fcc Th: theory against experiment

C11: calculated: r2SCAN 87.9 GPa; PET-MAD-S 1.6 (machine-learned potential) 48.62 GPa | lab: 75.5 GPa (fcc, single crystal, 298 K)
Longitudinal speed of sound: calculated: r2SCAN 3.04 km/s; r²SCAN, from the elastic constants 3.05 km/s | lab: 2850 m/s, or 2.85 km/s (fcc); 2.95 km/s; 2.862 km/s (cubic, 0 K); 2.94 km/s (293 K)
Superconducting temperature: calculated: r²SCAN, by Allen and Dynes formula 1.8 K; r2SCAN 1.6 K; PBEsol + spin-orbit coupling, by Allen and Dynes formula 0.65 K; r²SCAN, by McMillan's formula 1.8 K; PBEsol + spin-orbit coupling, by McMillan's formula 0.64 K; PBEsol + spin-orbit coupling 0.58 K | lab: 1.39 K (crystalline element); 1.368 K (A1)